First-principles data

compound; case; functional; result
the transition state of the gas-phase oxidative addition PtCl2(CO)2 + HBr → PtHBrCl2(CO)2; singlet path; ωB97X-D3(BJ); "magnitude of the imaginary frequency 650 cm-1; total Hirshfeld charge on the first reactant's atoms 0.10 e"
the transition state of the gas-phase ligand exchange SnCl2 + BBr3 → SnBrCl + BBr2Cl; singlet path, step 1 of 2; ωB97X-D3(BJ); "magnitude of the imaginary frequency 144 cm-1; total Hirshfeld charge on the first reactant's atoms -0.09 e"
the transition state of the gas-phase abstraction Rh(C2H4)2(acac) + NH2 → Rh(CH3C(O)CHC(CH2)O)(C2H4)2 + NH3; "doublet path; acac: acetylacetonate"; ωB97X-D3(BJ); "magnitude of the imaginary frequency 1778 cm-1; total Hirshfeld charge on the first reactant's atoms 0.03 e; net spin population on the first reactant's atoms 0.43"
the transition state of the gas-phase ligand exchange PtCl2(CO)2 + Ga(CH3)3 → Pt(CH3)Cl(CO)2 + Ga(CH3)2Cl; singlet path; ωB97X-D3(BJ); "magnitude of the imaginary frequency 158 cm-1; total Hirshfeld charge on the first reactant's atoms 0.16 e"